Computed values

Task: estimate the HSE06 (relaxed in HSE06) result for interstitial F in amorphous In-Ga-Zn oxide (In:Ga:Zn = 4:2:3) (at a site where it rests at charge -1 as a fluoride ion, with F bonded to Ga at 2.14 Å, In at 2.16 Å, Fermi level at the conduction band minimum, against ½F2) (remark: a learned potential made the glass; not checked against measurements; one site in one model).
Answer: formation energy (charge -1) -3.50 eV